According to r2SCAN meta-GGA, a Ga atom (bonded to 5 O; 3.31 Å from the defect) at an O vacancy holding one H (charge -1; as H on metal; the missing O was bonded to 2 Ga and 1 Zn; nearest metals Ga at 1.4 Å, Zn at 1.8 Å, Ga at 2.2 Å, Ga at 3.1 Å and Ga at 3.2 Å) in amorphous oxide of Ga and Zn in the atomic ratio 2:1 (remark: not checked against measurements; a learned potential made the glass; metals trap two of the electrons; without the cell's charged background, about 0.2 eV higher per unit of positive charge; with the core hole its sign may differ) has a Ga 1s binding energy shift in the initial-state approximation, relative to the Ga mean in the pristine film of -0.19 eV and an initial-state Ga 1s core-level binding energy shift relative to the same atom in the defect-free structure of -0.04 eV.